Simulation summary

gaseous W(CO)(NO)⁻, singlet, anion of: carbonyl(nitrosyl)tungsten | ωB97X-D3(BJ) | E$_{ZPE}$: 0.413 eV | minimum harmonic frequency ω$_{min}$: 99 1/cm | highest harmonic frequency: 1908 1/cm
gaseous CHCl2Br⁻, doublet, in loosely held pieces, anion of: bromodichloromethane | ωB97X-D3(BJ) | E$_{ZPE}$: 0.442 eV | minimum harmonic frequency ω$_{min}$: 39 1/cm | highest harmonic frequency: 3016 1/cm
gaseous InMe(NMe2)2⁻, doublet, anion of: bis(dimethylamido)(methyl)indium | ωB97X-D3(BJ) | E$_{ZPE}$: 5.320 eV
gaseous AlH2(NHtBu), name: (tert-butylamido)dihydridoaluminium | ωB97X-D3(BJ) | E$_{ZPE}$: 4.165 eV
gaseous IrO2H2, name: dihydridodioxoiridium | ωB97X-D3(BJ) | E$_{ZPE}$: 0.576 eV | minimum harmonic frequency ω$_{min}$: 240 1/cm | highest harmonic frequency: 2406 1/cm
gaseous SiHBr⁺, doublet, cation of: bromosilylene | ωB97X-D3(BJ) | E$_{ZPE}$: 0.205 eV
gaseous SnF2⁻, doublet, anion of: tin difluoride | ωB97X-D3(BJ) | E$_{ZPE}$: 0.070 eV
gaseous ZnEt2⁺, doublet, cation of: diethylzinc (DEZ) | ωB97X-D3(BJ) | E$_{ZPE}$: 3.454 eV